SiC (F-43m), P on Si's site at the antiphase boundary on (110), after sliding sideways from the ideal structure, charge +1 by PBEsol on r2SCAN geometries (remark: not checked against measurements; the reference site may not be converged) => ΔE_seg (site adjacent to the fault plane, nearest position, negative = segregation favored) -0.682 eV